DFT results

With r2SCAN+rVV10, we obtain for a zero-bias junction of FE ZrO₂(111) (Pca2_1) with N-terminated WN(0001) on both sides (6 cation planes thick, NiAs-type WN strained to fit the film, abrupt single-domain model, polarization counted from cubic fluorite) (remark: the same calculation in HSE06 missed its lab check; an electrode reconstructed) an electron barrier (interface that the polarization points away from) of 3.65 eV, an electron barrier (interface that the polarization points toward) of 2.74 eV, a hole barrier (interface that the polarization points away from) of 0.64 eV and a hole barrier (interface that the polarization points toward) of 1.56 eV.
With HSE06 band edges on the r2SCAN+rVV10 line-up, we obtain for tetragonal (P4mm) PbTiO₃(001) sandwiched between short-circuited Pt(001) electrodes (17 cation planes thick, ending in TiO2, fcc Pt strained to fit the film, abrupt single-domain model, with Sn in place of all the outermost cations at its top interface, polarized away from the top interface) (remark: this method missed its lab check) an electron barrier (interface that the polarization points away from) of 1.19 eV, an electron barrier (interface that the polarization points toward) of 1.01 eV, a hole barrier (interface that the polarization points away from) of 1.76 eV and a hole barrier (interface that the polarization points toward) of 1.93 eV.
With r2SCAN+rVV10, we obtain for a shorted capacitor of tetragonal (P4mm) BaTiO3 (001) between V(001) electrodes (16 cation planes thick, ending in TiO2 below and BaO above, bcc V strained to fit the film, abrupt single-domain model, polarized away from the top interface, reached by spontaneous reversal from the opposite polarity) (remark: the same calculation in HSE06 missed its lab check; the electrode is strained by up to 5.9%; carriers spilled into the film in r2SCAN+rVV10, so barriers and fields reflect a pinned band edge, not the interface) an electron barrier (interface that the polarization points away from) of -0.43 eV, an electron barrier (interface that the polarization points toward) of -0.03 eV, a hole barrier (interface that the polarization points away from) of 2.66 eV and a hole barrier (interface that the polarization points toward) of 2.25 eV.
Calculations on a capacitor at V = 0 (film: wurtzite Al₀.₆₇Sc₀.₃₃N (0001), both electrodes: TiN (111) with Ti termination) (8 cation planes thick, ordered alloy with zigzag chains of the rarer cation, rock-salt TiN strained to fit the film, abrupt single-domain model, with 1 N added for each outermost cation at its top interface, polarized toward the top interface) with PBEsol on r2SCAN+rVV10 geometries (remark: the same calculation in HSE06 missed its lab check; the electrode is strained by up to 5.6%) yield an electron barrier (interface that the polarization points away from) of 0.48 eV, an electron barrier (interface that the polarization points toward) of 1.74 eV, a hole barrier (interface that the polarization points away from) of 2.41 eV and a hole barrier (interface that the polarization points toward) of 1.15 eV.
Calculations on tetragonal (P4mm) PbZr₀.₅Ti₀.₅O₃(001) sandwiched between short-circuited Pt(001) electrodes (17 cation planes thick, ending in (Zr,Ti)O2, ordered alloy, fcc Pt strained to fit the film, abrupt single-domain model) with LDA on r2SCAN+rVV10 geometries (remark: the same calculation in HSE06 missed its lab check) yield an electron barrier (interface that the polarization points away from) of 1.17 eV, an electron barrier (interface that the polarization points toward) of 0.76 eV, a hole barrier (interface that the polarization points away from) of 1.17 eV and a hole barrier (interface that the polarization points toward) of 1.57 eV.
With self-consistent HSE06 on r2SCAN+rVV10 geometries, we obtain for a shorted HfO₂-based FeCAP (Pca21 phase, (001) orientation) with NiSi₂(001) electrodes terminated by silicon (8 cation planes thick, fluorite-type NiSi2 strained to fit the film, abrupt single-domain model, polarization counted from cubic fluorite) (remark: the same calculation in HSE06 missed its lab check; the electrode is strained by up to 6.7%; an electrode reconstructed; a hybrid is unreliable in the metal) an electron barrier (interface that the polarization points away from) of 2.26 eV, an electron barrier (interface that the polarization points toward) of 1.87 eV, a hole barrier (interface that the polarization points away from) of 3.84 eV and a hole barrier (interface that the polarization points toward) of 4.24 eV.
With RPBE on r2SCAN+rVV10 geometries, we obtain for a zero-bias junction of FE Hf₀.₅Zr₀.₅O₂(001) (Pca2_1) with Ti-terminated TiN(111) on both sides (8 cation planes thick, ordered alloy, rock-salt TiN strained to fit the film, abrupt single-domain model, polarization counted from cubic fluorite, with Ti in place of all the outermost cations at its top interface, polarized away from the top interface) (remark: the same calculation in HSE06 missed its lab check; the film became distorted at an interface) an electron barrier (interface that the polarization points away from) of 1.16 eV, an electron barrier (interface that the polarization points toward) of 0.41 eV, a hole barrier (interface that the polarization points away from) of 2.96 eV and a hole barrier (interface that the polarization points toward) of 3.71 eV.
With RPBE on r2SCAN+rVV10 geometries, we obtain for a shorted capacitor of wurtzite Al0.75Sc0.25N (0001) between Co(0001) electrodes (8 cation planes thick, ordered alloy with zigzag chains of the rarer cation, hcp Co strained to fit the film, abrupt single-domain model) (remark: the same calculation in HSE06 missed its lab check; an electrode reconstructed) an electron barrier (interface that the polarization points away from) of 1.77 eV, an electron barrier (interface that the polarization points toward) of 2.06 eV, a hole barrier (interface that the polarization points away from) of 1.98 eV and a hole barrier (interface that the polarization points toward) of 1.70 eV.
With spin-polarized r2SCAN+rVV10 on geometries relaxed without spin, we obtain for a wurtzite-phase Al₀.₆₇Sc₀.₃₃N(0001) layer between two platinum (111) contacts held at the same potential (8 cation planes thick, ordered alloy with zigzag chains of the rarer cation, fcc Pt strained to fit the film, abrupt single-domain model, with 1/3 N removed and 1/3 O added for each outermost cation at its top interface, polarized away from the top interface) (remark: the same calculation in HSE06 missed its lab check) an electron barrier (interface that the polarization points away from) of 2.00 eV, an electron barrier (interface that the polarization points toward) of 2.21 eV, a hole barrier (interface that the polarization points away from) of 1.35 eV and a hole barrier (interface that the polarization points toward) of 1.14 eV.
With RPBE on r2SCAN+rVV10 geometries, we obtain for a TiN(001)/P4mm-BaTiO₃(001)/TiN(001) capacitor under short-circuit boundary conditions (17 cation planes thick, ending in TiO2, rock-salt TiN strained to fit the film, abrupt single-domain model) (remark: the same calculation in HSE06 missed its lab check; the electrode is strained by up to 6.1%; carriers spilled into the film in r2SCAN+rVV10, so barriers and fields reflect a pinned band edge, not the interface) an electron barrier (interface that the polarization points away from) of -0.08 eV, an electron barrier (interface that the polarization points toward) of -0.26 eV, a hole barrier (interface that the polarization points away from) of 1.97 eV and a hole barrier (interface that the polarization points toward) of 2.15 eV.
With HSE06 band edges on the r2SCAN+rVV10 line-up, we obtain for the Zr(0001)/w-Al₀.₆₇Sc₀.₃₃N(0001)/Zr(0001) junction in short circuit (8 cation planes thick, ordered alloy with zigzag chains of the rarer cation, hcp Zr strained to fit the film, single domain) (remark: this method missed its lab check; an interface reacted) an electron barrier (interface that the polarization points away from) of 0.65 eV, an electron barrier (interface that the polarization points toward) of 0.68 eV, a hole barrier (interface that the polarization points away from) of 3.50 eV and a hole barrier (interface that the polarization points toward) of 3.47 eV.
With PBEsol with a finer k-mesh on r2SCAN+rVV10 geometries, we obtain for a zero-bias junction of FE Hf₀.₅Zr₀.₅O₂(001) (Pca2_1) with Ti-terminated TiB₂(0001) on both sides (8 cation planes thick, ordered alloy, AlB2-type TiB2 strained to fit the film, abrupt single-domain model, polarization counted from cubic fluorite) (remark: the same calculation in HSE06 missed its lab check; a band edge is near the Fermi level in r2SCAN+rVV10, so carriers may spill into the film) an electron barrier (interface that the polarization points away from) of 0.68 eV, an electron barrier (interface that the polarization points toward) of 0.21 eV, a hole barrier (interface that the polarization points away from) of 3.34 eV and a hole barrier (interface that the polarization points toward) of 3.81 eV.
Calculations on a capacitor at V = 0 (film: wurtzite Al₀.₆₇Sc₀.₃₃N (0001), both electrodes: NbN (111) with N termination) (8 cation planes thick, ordered alloy with zigzag chains of the rarer cation, rock-salt NbN strained to fit the film, abrupt single-domain model) with PBEsol in Quantum ESPRESSO on r2SCAN+rVV10 geometries (remark: the same calculation in HSE06 missed its lab check; the electrode is strained by up to 5.0%; an electrode reconstructed) yield an electron barrier (interface that the polarization points away from) of 1.40 eV, an electron barrier (interface that the polarization points toward) of 1.29 eV, a hole barrier (interface that the polarization points away from) of 1.46 eV and a hole barrier (interface that the polarization points toward) of 1.57 eV.
With LDA on r2SCAN+rVV10 geometries, we obtain for a short-circuited W(110)/ZrO₂(100)/W(110) capacitor with a tetragonal (P42/nmc) film (8 cation planes thick, clamped to the polar phase's lattice, pseudocubic indices, fourfold axis in the plane along the polar phase's long axis, bcc W strained to fit the film, abrupt single-domain model) (remark: the same calculation in HSE06 missed its lab check) an electron barrier (mean of both interfaces) of 0.65 eV and a hole barrier (mean of both interfaces) of 3.37 eV.
Calculations on a wurtzite-phase AlN(0001) layer between two palladium (110) contacts held at the same potential (8 cation planes thick, fcc Pd strained to fit the film, abrupt single-domain model) with spin-polarized r2SCAN+rVV10 on geometries relaxed without spin (remark: the same calculation in HSE06 missed its lab check) yield an electron barrier (interface that the polarization points away from) of 3.83 eV, an electron barrier (interface that the polarization points toward) of 2.94 eV, a hole barrier (interface that the polarization points away from) of 1.07 eV and a hole barrier (interface that the polarization points toward) of 1.96 eV.
With r2SCAN+rVV10, we obtain for a short-circuited SrRuO₃/BaTiO₃/SrRuO₃ (001) capacitor with a tetragonal P4mm film and RuO₂-terminated electrodes (17 cation planes thick, ending in BaO, cubic perovskite SrRuO3 strained to fit the film, abrupt single-domain model, with Pb in place of all the outermost cations at its top interface, polarized away from the top interface) (remark: the same calculation in HSE06 missed its lab check; a band edge is near the Fermi level in r2SCAN+rVV10, so carriers may spill into the film) an electron barrier (interface that the polarization points away from) of 0.93 eV, an electron barrier (interface that the polarization points toward) of 0.25 eV, a hole barrier (interface that the polarization points away from) of 1.28 eV and a hole barrier (interface that the polarization points toward) of 1.96 eV.